- GeSiN2O (space group Cc): DFT-PBEsol shortest distance between two atoms 1.632 Å
- Pb3SnS4 (space group #221): DFT (LDA) highest zone-centre vibration of the computed cell 137.6 cm⁻¹